Calculated properties

With hybrid DFT (HSE06), we obtain for Ga₅ScN₆ (R3, no. 146) a calculated largest eigenvalue gap in the neighborhood of the Fermi level of 3.446 eV and a calculated HOMO-LUMO gap of 3.446 eV.

Calculations on an In substitutional on Cd in Y₂CdS₄ (I4₁/amd, no. 141) (1 in 4) with r2SCAN+SOC (remark: doubtful: it includes the strain energy of another functional's geometry) yield a ΔE_sub of 0.7 eV.

Calculations on the (11-20) surface of GaAlPSb (P3m1) (4.1 Å film) with PBEsol+D3(BJ) yield an ionization potential (IP) of 5.5 eV.

With r2SCAN+D4, we obtain for the (110) surface plane of rock salt rubidium bromide (Fm3̄m, no. 225) (12.4 Å film) an ionization potential (IP) of 5.7 eV.

Calculations on the (11-20) surface of GaAl3O6 (R-3) (7.3 Å film) with DFT-PBEsol yield an ionization potential (IP) of 7.3 eV.

Calculations on a 2D sheet of molybdenum diselenide (MoSe₂) with HSE06@PBE yield a calculated band-gap energy of 1.9 eV.

Calculations on the (110) surface plane of rutile germania (15.7 Å film) with DFT-PBEsol yield a mean nearest-neighbour distance of 1.860 Å, a film thickness (nucleus to nucleus) of 15.06 Å and a minimum distance between any two atoms of 1.802 Å.

Calculations on the (001) surface plane of cerium monotelluride (CeTe) (Fm3̄m, no. 225) (6.2 Å film) with DFT-PBEsol yield a density of states N(E) averaged over approximately E_F ± 0.2 eV of 3.868 states/eV per atom, a DOS spin polarization near E_F of 81.39 % and a largest on-site spin moment of 0.992 μ_B.

Calculations on a P substitutional on S (site 2 of 3) in Zr₂Sn₂S₅Se₃ (Cm, no. 8) (1 in 10) with LAK (remark: doubtful: it includes the strain energy of another functional's geometry) yield a ΔE_sub of 2.8 eV.

With DFT-PBEsol, we obtain for the (112̄0) surface plane of Cd₃ZnS₂Se₂ (R3m, no. 160) (10.3 Å film) a calculated lowest direct bandgap of 1.482 eV.

With r2SCAN+D3(BJ), we obtain for a 2D sheet of ZrSn₂PtSe₈ (P2/m, no. 10) (2 layers) an ionization potential (IP) of 6.1 eV.

Calculations on a neutral C-site vacancy (site 1 of 6) in PbSi₅C₆ (Pm, no. 6) (24-atom cell, from the pure elements) with DFT (r2SCAN) yield an energy of formation of 2.1 eV.